Calculated properties

r²SCAN+rVV10 run on zirconium antimonide Zr3Sb in No. 82 finished: volumetric mass density = 7.14 g/cm^3, E_hull (compound itself excluded from the hull) = -17 meV/atom, cohesive energy = 5.78 eV atom⁻¹, density of states at the Fermi energy = 0.60 per eV per atom
the study of doping limits (r²SCAN+rVV10, against HSE06's band edges) run on Ga2Te5 in I4/m finished: n-type doping limit below the conduction band minimum = 0.29 eV, p-type pinning energy relative to the VBM = 0.11 eV, lower of the n-type and p-type doping limits = 0.11 eV
DFT (r2SCAN) run on Ca2NdSbO6 in P21/c finished: rigidity modulus = 68.6 GPa, elastic modulus = 177 GPa
DD-RSH-CAM with spin-orbit coupling run on tetragonal TlInTe2 finished: calculated smallest vertical gap relative to the band gap E_g, both from DD-RSH-CAM = 0.02 eV
DFT (r2SCAN) run on Ti2GaC MAX phase finished: E_form = -0.85 eV atom⁻¹
HSE06 with spin-orbit coupling where it matters, averaged at 300 K, over all directions run on Cd4Te3S in P-43m finished: average effective mass of holes with the HSE06 hybrid functional = 0.60 m_0
r²SCAN+rVV10, against HSE06's band edges run on silver cadmium aluminum telluride AgCd2AlTe4 in No. 121, Zn in an interstitial position finished: donor ionization energy = 0.80 eV, depth of the defect's deepest level from the nearer band edge = 0.80 eV
r²SCAN+rVV10 run on mercury thallium antimonide HgTl2Sb in No. 123 finished: bulk modulus = 44 GPa
r²SCAN+rVV10 run on intermetallic BaAu in No. 62 finished: magnetic moment = 0.00 μB per atom
DFT (r2SCAN) run on CaAl2O4 in P21/m, (010) surface finished: E_surf = 1.10 J m⁻²
r²SCAN+rVV10 run on intermetallic LiSn3 in No. 139 finished: bulk modulus = 48 GPa
r²SCAN+rVV10 run on mercury bismuth antimonide Hg3Bi4Sb2 in No. 2 finished: magnetic moment = 0.00 μB per atom